Computed values

[r2SCAN] KPa2ScP4 (space group No. 166): ΔEf = -1.2 eV atom⁻¹
[vdW-DF3-opt2] Pb3Ta2S4 (space group P-3m1): ΔEf = -0.8 eV atom⁻¹
[LDA] γ-MoC (space group No. 187): ΔEf = -0.2 eV atom⁻¹; vs observed: formation enthalpy -8.4 kJ/mol (simple hexagonal, 298 K)
[r2SCAN] LaWO4Cl (space group No. 14): ΔEf = -2.9 eV atom⁻¹
[r²SCANh] Ca23PbW7PoO48 (space group No. 2): ΔEf = -2.9 eV atom⁻¹
[r2SCAN] NaBa4Lu3H6O6 (space group No. 229): ΔEf = -2.1 eV atom⁻¹
[r²SCAN+rVV10] HfZr3O (space group No. 221): ΔEf = -1.2 eV atom⁻¹
[r²SCAN+rVV10] BaMgGa2 (space group No. 141): ΔEf = -0.2 eV atom⁻¹
[r2SCAN] Dy2O3 (space group P42/nmc): ΔEf = -3.9 eV atom⁻¹; vs observed: Dy2O3 (Ia-3): formation enthalpy -445.5 kcal/mol (solution calorimetry)
[r²SCAN+rVV10] Ti3(BO3)4 (space group R-3): ΔEf = -2.8 eV atom⁻¹
[HSEsol] CaO (space group No. 194): ΔEf = -3.0 eV atom⁻¹; vs observed: CaO (rock-salt, Fm-3m): formation enthalpy -151.9 kcal/mol (298 K)
[r2SCAN] Zr33PdAu11C30 (space group P3): ΔEf = -0.9 eV atom⁻¹